Q: What does HSE06 give for AgTl2CrCl6 (C2/m, #12)?
A: The net moment is 0.30 μB/atom.

Task: estimate the HLE16 result for a freestanding sheet of Sb2STe2 (remark: doubtful).
Answer: electron affinity 5.67 eV

Q: What does PET-OMAD-S (machine-learned potential) give for Cu3SbTe2Se2 (C2, #5)?
A: The transverse speed of sound in a polycrystal is 1.669 km/s and the elastic Debye temperature is 192.6 K.

Task: estimate the LDA result for a neutral H interstitial defect in Au5Ag (Amm2, #38) (periodic cell with 36 atoms).
Answer: density of states within about 0.4 eV of the Fermi level 0.284 states/eV per atom